## Ru(0001)-p(2×2)-O (θ = 1/4, hcp sites), C atom (bonded to H, 2 C and Pt; one of 2 alike) of intact adsorbed Pt(MeCp)Me3, surface coverage 0.99 nm⁻²
r²SCAN ΔSCF on r²SCAN+rVV10 geometries results
remark: its lab check passed, but had no case like this; partly dissociated, with a bond stretched by over 18%
C 1s BE (vs. EF, one-point calibration to experiment): 284.02 eV

## amorphous In-Ga oxide (In:Ga = 1:2), In atom (bonded to 6 O; 3.86 Å from the defect) at interstitial H (charge -1; as H on metal; nearest metals Ga at 1.5 Å, Ga at 2.2 Å, Ga at 2.8 Å, Ga at 3.1 Å and Ga at 3.7 Å)
LAK on r²SCAN geometries results
remark: such values missed their lab check, which had only other elements; a learned potential made the glass; usually not the lowest form at this charge; includes a lasting rearrangement of the glass
¹¹⁵In NQCC (C_Q): 61 MHz